First-principles data

* (2×1) Ge(100) with one hydrogen atom chemisorbed on each atom of the surface dimers, etch step (*Ge)2(*GeH)Ge• + CF4(g) → (*Ge)2(*GeH)GeF + CF3(g) (the dangling bond taking F from CF4), A_cell = 1.28 nm²: transition-state theory on r²SCAN+rVV10 (remark: this method missed its lab check on barriers; semilocal DFT tends to lower or remove radicals' barriers) log10 of the forward rate per vacant site (s⁻¹) from the gas at a reactant partial pressure of 1 Torr and 25 °C -19.4, log10 of the forward rate per vacant site (s⁻¹) from the gas at a reactant partial pressure of 1 Torr and 250 °C -9.5, log10 of the forward rate per vacant site (s⁻¹) from the gas at a reactant partial pressure of 1 Torr and 600 °C -3.9, log base 10 of the per-second reaction rate constant of the adsorbed species at 25 °C -12.2, log base 10 of the per-second reaction rate constant of the adsorbed species at 250 °C -1.3
* amorphous oxide of In and Ga in the atomic ratio 1:2, Ga atom (bonded to 4 O; 3.87 Å from the defect) at an O vacancy (charge 0; the missing O was bonded to 3 In and 1 Ga; nearest metals Ga at 1.8 Å, In at 2.0 Å, In at 2.0 Å, In at 2.8 Å and In at 3.6 Å): HSE06 on r²SCAN geometries (remark: such values missed their lab check; a learned potential made the glass) ⁷¹Ga C_Q -15.6 MHz
* amorphous oxide of Ga and Zn in the atomic ratio 1:5, O atom (bonded to 2 Ga and 2 Zn; to 2 Ga and 1 Zn without the defect; 3.09 Å from the defect) at interstitial H (charge -1; as a hydroxyl; nearest metals Ga at 2.3 Å, Zn at 2.6 Å, Zn at 2.7 Å, Ga at 2.7 Å and Ga at 3.4 Å): LAK on r²SCAN geometries (remark: such values missed their lab check; a learned potential made the glass; metals trap two of the electrons, and in HSE06 such forms are almost never as stable as charge +1; the sign means little, as η is near 1) NQCC C_Q for ¹⁷O 4.02 MHz
* amorphous In-Ga-Zn oxide (In:Ga:Zn = 1:2:1), O atom (neighbours Ga at 1.87 Å (which has 4 O), Zn at 1.92 Å (4 O), Zn at 1.97 Å (4 O), Zn at 2.06 Å (4 O)), defect-free, quenched sample 7: HSE06 ΔSCF on r²SCAN geometries (remark: not checked against measurements; a learned potential made the glass) O 1s XPS binding energy shift vs. the mean over O atoms in the defect-free film 0.84 eV
* monoclinic hafnium oxide, complex of an Y substitutional on Hf and a Lu substitutional on Hf (Y_Hf–Lu_Hf), charge -1, spin 1/2, about C1 symmetry, nucleus: O with 3 Hf at 2.05 to 2.16 Å, 2.65 Å from the atom with the most spin: r²SCAN on HSE06 geometries (remark: this charge is never the stable one; in a test radical the isotropic part was over 25% off the all-electron value) isotropic ¹⁷O hyperfine constant A_iso -20.4 MHz, ¹⁷O anisotropic HFCC A_aniso (A∥ = A_iso + 2A_aniso) -17.9 MHz
* (101) surface of α-cristobalite SiO2 with 4.9 Q³ silanols per nm², reaction O-H* + SiMe2(OMe)2 → O-SiMe2(OMe)* + MeOH (first ligand exchange), A_cell = 1.63 nm²: r²SCAN+rVV10 lower bound on the imaginary frequency of the transition state 525 cm^-1
* aqueous cleavage of the Si-O bond of Si(CH3)2-O in the ring Si(CH3)2O(SiH2O) (a cluster model of a low-k organosilicate) by F⁻, 3 additional explicit water molecules, 1 M etchant, associative mechanism: ωB97M-V/C-PCM//B3LYP-D4 (remark: this method missed its lab check) maximum Gibbs energy rise from the reactants or any minimum to a later transition state at 25 °C 39.4 kJ/mol, lg(k/s⁻¹) per bond from Eyring theory at 25 °C and c(etchant) = 1 mol/L 5.9
* fivefold site on the (01-12) surface of GaF3, reaction Ga* + 3 F* + 3 CH3SH(g) → Ga vacancy + Ga(SCH3)3(g) + 3 HF(g) at a top Ga atom (originally bonded to 5 F), 2.01 nm² slab cell: rev-vdW-DF2//r²SCAN+rVV10 (remark: r2SCAN+rVV10 missed its lab check on which materials etch) ΔE_overall per atom removed 3.22 eV
* In_Si near the a-SiO2/a-InGaZnO4 interface, 4-coordinated site (all O) in amorphous SiO2, 0.2 Å away from interface 1: HSE06 (remark: one site in one model) net spin magnetic moment in charge state 0 1 μB, shortest interatomic distance from the In atom to a bonded neighbour, O, charge state 0 1.953 Å, IAO charge of the In atom, charge state 0 1.25 e, max. Hirshfeld spin per atom (O, q = 0) 0.62 μB
* alpha-alumina (R-3c, #167), complex of a Zn substitutional on Al and a Ge substitutional on Al (Zn_Al–Ge_Al), charge +1, spin 1/2, about C1 symmetry, nucleus: O with 3 Al at 1.85 to 1.95 Å and 1 Zn at 1.93 Å, 2.7 Å from the atom with the most spin: r²SCAN on HSE06 geometries (remark: in a test radical the isotropic part was over 25% off the all-electron value) isotropic ¹⁷O hyperfine constant A_iso -26.9 MHz, ¹⁷O anisotropic HFCC A_aniso (A∥ = A_iso + 2A_aniso) -24.2 MHz
* monoclinic HfO2(001) between Ti3AlC(001) electrodes, Al atom (bonded to 1 O at 1.87 Å and 7 Ti at 2.74 to 3.10 Å; 3.2 Å from the defect's centre; in the electrode's outer plane) at La on Ti's site (0.5 Å outside the electrode's outer plane) in a stack: r²SCAN (remark: one small model of the interface; atoms move off their sites; the stack's own moments are left out) ground-state atoms-in-molecules (AIM) charge on Al -0.38 e
* Pt2Al3 (P-3m1), free-standing 0.21 nm thick (01-12) film, 3 atomic layers, 300 K, current along [01-1-1]: PBEsol + non-self-consistent spin-orbit coupling on rescaled r²SCAN geometries (remark: not checked against measurements; very sensitive to the Fermi level) width-normalized ballistic conductance 0.636 G₀/nm, ballistic conductance per unit area 0.233 ×10¹⁵ S/m², per-area ballistic conductance ratio (G/A)/(G/A)_bulk 0.547, conductivity relative to bulk at the same constant relaxation time 0.331
* wurtzite zinc oxide, P substitutional on O (P_O), spin state with total moment 1 μB for defect charge +4 and 0 μB for defect charge +3: r²SCAN (remark: it has rearranged away from the named sites; one charge is never the lowest (negative U); the same atoms are lower as another defect; an unsure charge correction; one charge would lose its carrier to a band; this method missed its lab check) transition level ε(3+/4+) measured from the VBM -0.08 eV, transition level ε(3+/4+) measured down from the CBM 1.34 eV
* titanium disilicide (Fddd, #70), isolated [100] nanowire with a diameter of 1.57 nm, made, axes chosen so that a < b < c, 66-atom Ti22Si44 repeat unit, axial transport at 300 K: PBEsol on rescaled r²SCAN geometries (remark: not checked against measurements; partly reconstructed from the ideal cut) ballistic Landauer conductance 10.6 G₀, ballistic conductance per unit area 0.427 ×10¹⁵ S/m², per-area ballistic conductance ratio (G/A)/(G/A)_bulk 0.635, conductivity relative to bulk at the same constant relaxation time 0.297
* α-gallium nitride, complex of a native N interstitial and a Mn substitutional on Ga (N_i–Mn_Ga), charge +1, spin 2, about Cs symmetry, nucleus: Mn with 5 N at 1.83 to 2.03 Å, part of the defect and with the most spin: PBEsol on HSE06 geometries (remark: a state with opposed spins is lower; not HSE06's ground state) spin density integrated over the atom's Voronoi cell 2.817 electrons
* beta-Ga2O3 (010) (clean surface), Si atom (in H5Si2; bonded to 3 H and Si) of reacted Si2H6 (split into H5Si2 (on O) and H (on Ga)), coverage 0.73 × 10¹⁴ cm⁻²: HSE06 ΔSCF on r²SCAN+rVV10 geometries (remark: not checked against measurements; the surface is metastable, as it has a lower form; other products may be lower) Si 2p3/2 XPS chemical shift referenced to the Si atom bonded to Si and 3 H in the free Si2H6 molecule 0.36 eV